Simulation summary

optB88-vdW//rev-vdW-DF2 gives the reaction Rh(MeCp)(chd)* → Rh(chd)* + (MeCp)* on Rh(111) precovered with 10.2 H per nm² (1.57 nm² cell, chd: 1,3-cyclohexadiene) (remark: the same calculation in rev-vdW-DF2 missed its lab check on clean surfaces' barriers; the path may rise further; only an estimate, as no saddle converged) an energy barrier for the surface reaction from the adsorbed initial state of 0.54 eV.